DFT results

We ran r2SCAN+rVV10 on La2FeGaC (P4/mmm) and found that its DOS within ~0.2 eV of EF is 0.764 states/eV per atom, its spin polarisation of the electronic states near the Fermi level is -17.88 % and its largest single-site spin moment (m_max) is 1.795 μB.
We ran r2SCAN on triclinic Ca1 La3 Ni2 Si2 (P1) and found that its mass density is 5.487 g/cm3, its mean NN distance is 2.543 Å, its lattice parameter along the a axis is 6.782 Å, its unit-cell edge length b is 6.869 Å, its length of lattice vector c is 9.416 Å and its mean distance between the nickel site and the 2 closest atoms is 2.277 Å.
We ran SevenNet-0 (machine-learned potential) on orthorhombic Mg1 Ni5 (Cmmm) and found that its B0 is 156 GPa.
We ran N12 on orthorhombic C4 Cu1 Ir1 (Cmmm) and found that its V/N is 11 Å³ per atom.